DFT results

lanthanum arsenide (Fm-3m, #225), at the lattice parameters of LaP; DFT (PBE) (remark: doubtful); density of states N(E) averaged over approximately EF ± 0.2 eV 0.106 states/eV per atom
rock-salt HfC (Fm-3m); DFT-LDA; density of states N(E) averaged over approximately EF ± 0.2 eV 0.141 states/eV per atom
copper, biaxially strained by -1.6% in the (001) plane; DFT (PBEsol); density ρ 9.422 g/cm^3; nearest-neighbor distance averaged over all atoms 2.480 angstrom; shortest center-to-vertex distance in the Cu coordination polyhedron 2.480 angstrom; maximum first-shell Cu–neighbour separation r_max 2.528 angstrom; (001) out-of-plane strain 2.180 % [experiment: unstrained Cu (fc cubic, Fm-3m): density = 8.96 g/cm³ (293 K)]
NaNGeO (R3m, #160); r2SCAN meta-GGA; directionally averaged hole effective mass (harmonic mean) 1.373 m_0